Within r²SCAN, KAsClF3 (space group P-1) is found to have an elastic constant (C24) of 0.1 GPa, an elastic constant (C25) of -0.2 GPa, an elastic constant (C26) of -0.6 GPa, an elastic constant (C34) of -1.1 GPa, an elastic constant (C35) of -3.6 GPa and an elastic constant (C36) of -2.6 GPa.
La₃Pd₄Ga₄ (space group Immm, No. 71) was studied in r²SCAN (remark: elastically unstable), where its elastic constant (C11) equals 150 GPa, its elastic constant (C12) equals 85.8 GPa, its elastic constant (C13) equals 58.2 GPa, its elastic constant (C22) equals 115 GPa, its elastic constant (C23) equals 70.2 GPa and its elastic constant (C33) equals 136 GPa.
Within r²SCAN, Fe₂Ir (space group C2/m, No. 12) is found to have an elastic constant (C46) of 2.3 GPa.
AgGa6Sn (space group P-1) was studied in r²SCAN, where its elastic constant (C11) equals 74.0 GPa, its elastic constant (C12) equals 55.0 GPa, its elastic constant (C13) equals 52.6 GPa, its elastic constant (C22) equals 72.3 GPa, its elastic constant (C23) equals 43.5 GPa and its elastic constant (C33) equals 103 GPa.
Ni2PdBi4 (space group C2/m) was studied in r²SCAN, where its elastic constant (C46) equals 2.9 GPa.
Within r²SCAN, Zr₄InGe (space group P4/mcc, No. 124) is found to have an elastic constant (C11) of 171 GPa, an elastic constant (C12) of 76.6 GPa, an elastic constant (C13) of 75.9 GPa, an elastic constant (C33) of 210 GPa, an elastic constant (C44) of 87.8 GPa and an elastic constant (C66) of 64.2 GPa.
bismuth octaborate (Bi₂B₈O₁₅) (space group P-1, No. 2) was studied in r²SCAN, where its elastic constant (C44) equals 25.3 GPa, its elastic constant (C55) equals 9.0 GPa, its elastic constant (C66) equals 45.0 GPa, its elastic constant (C14) equals -3.7 GPa, its elastic constant (C15) equals -4.0 GPa and its elastic constant (C16) equals 22.3 GPa.
Sc8C3OSe3 (space group R-3m) was studied in r²SCAN, where its elastic constant (C11) equals 228 GPa, its elastic constant (C12) equals 65.3 GPa, its elastic constant (C13) equals 62.8 GPa, its elastic constant (C33) equals 202 GPa, its elastic constant (C44) equals 86.4 GPa and its elastic constant (C14) equals -16.7 GPa.
Ca₄AgAl (space group P4/mmm, No. 123) was studied in r²SCAN, where its elastic constant (C11) equals 52.0 GPa, its elastic constant (C12) equals 11.4 GPa, its elastic constant (C13) equals 20.1 GPa, its elastic constant (C33) equals 38.4 GPa, its elastic constant (C44) equals 19.4 GPa and its elastic constant (C66) equals 16.6 GPa.
Within r²SCAN+U, Ni2Pd3O8 (space group C2/m) is found to have an elastic constant (C44) of 80.3 GPa, an elastic constant (C55) of 58.1 GPa, an elastic constant (C66) of 42.7 GPa, an elastic constant (C15) of 30.9 GPa, an elastic constant (C25) of 0.4 GPa and an elastic constant (C35) of 19.6 GPa.
Within r²SCAN+rVV10, PaHSe2 (space group R3m) is found to have an elastic constant (C11) of 160 GPa, an elastic constant (C12) of 44.0 GPa, an elastic constant (C13) of 8.8 GPa, an elastic constant (C33) of 38.0 GPa, an elastic constant (C44) of 6.5 GPa and an elastic constant (C14) of 1.5 GPa.
Within r²SCAN, V₁₂IrGe₃ (space group Pmmm, No. 47) is found to have an elastic constant (C44) of 78.9 GPa, an elastic constant (C55) of 91.3 GPa and an elastic constant (C66) of 81.0 GPa.
Within r²SCAN, Co₃Rh₂Pt₂ (space group C2/m, No. 12) is found to have an elastic constant (C11) of 363 GPa, an elastic constant (C12) of 175 GPa, an elastic constant (C13) of 119 GPa, an elastic constant (C22) of 281 GPa, an elastic constant (C23) of 223 GPa and an elastic constant (C33) of 337 GPa.
BaNi2P4 (space group I4/mmm) was studied in r²SCAN (remark: elastically unstable), where its elastic constant (C11) equals 109 GPa, its elastic constant (C12) equals 146 GPa, its elastic constant (C13) equals 71.2 GPa, its elastic constant (C33) equals 170 GPa, its elastic constant (C44) equals 66.7 GPa and its elastic constant (C66) equals 49.7 GPa.
Y2PtAl3 (space group R-3m) was studied in r²SCAN, where its elastic constant (C11) equals 188 GPa, its elastic constant (C12) equals 60.7 GPa, its elastic constant (C13) equals 63.5 GPa, its elastic constant (C33) equals 198 GPa, its elastic constant (C44) equals 60.5 GPa and its elastic constant (C14) equals -2.6 GPa.
Within r²SCAN, Sr₇H₁₂Cl₂ (space group P-6, No. 174) is found to have an elastic constant (C11) of 77.5 GPa, an elastic constant (C12) of 21.9 GPa, an elastic constant (C13) of 20.8 GPa, an elastic constant (C33) of 83.9 GPa and an elastic constant (C44) of 29.5 GPa.
Within r²SCAN, Co₂SnP (space group Pmmn, No. 59) is found to have an elastic constant (C44) of 77.3 GPa, an elastic constant (C55) of 82.8 GPa and an elastic constant (C66) of 115 GPa.
Within r²SCAN, BaAg₄Si₂ (space group Cmmm, No. 65) is found to have an elastic constant (C44) of 47.6 GPa, an elastic constant (C55) of 25.2 GPa and an elastic constant (C66) of 38.7 GPa.
SrY₂Se₃ (space group P-3m1, No. 164) was studied in r²SCAN+rVV10, where its elastic constant (C11) equals 112 GPa, its elastic constant (C12) equals 44.0 GPa, its elastic constant (C13) equals 52.6 GPa, its elastic constant (C33) equals 109 GPa, its elastic constant (C44) equals 58.4 GPa and its elastic constant (C14) equals 28.0 GPa.
Co2CrGe (space group Fm-3m) was studied in r²SCAN, where its elastic constant (C11) equals 289 GPa, its elastic constant (C12) equals 189 GPa and its elastic constant (C44) equals 155 GPa.
Within r²SCAN+rVV10, C8H4K2O4 (space group P21/c) is found to have an elastic constant (C11) of 89.1 GPa, an elastic constant (C12) of 22.9 GPa, an elastic constant (C13) of 25.1 GPa, an elastic constant (C22) of 25.9 GPa, an elastic constant (C23) of 17.7 GPa and an elastic constant (C33) of 31.4 GPa.
CsRbTeF₆ (space group P3, No. 143) was studied in r²SCAN, where its elastic constant (C15) equals -1.2 GPa.
Within r²SCAN, ordered IrSn₀.₅Si₀.₅ (space group Pmmn, No. 59) is found to have an elastic constant (C44) of 60.0 GPa, an elastic constant (C55) of 71.1 GPa and an elastic constant (C66) of 111 GPa.
Within r²SCAN, Sr2Au4GaAl3 (space group P-4m2) is found to have an elastic constant (C11) of 129 GPa, an elastic constant (C12) of 38.6 GPa, an elastic constant (C13) of 71.4 GPa, an elastic constant (C33) of 111 GPa, an elastic constant (C44) of 31.4 GPa and an elastic constant (C66) of 22.0 GPa.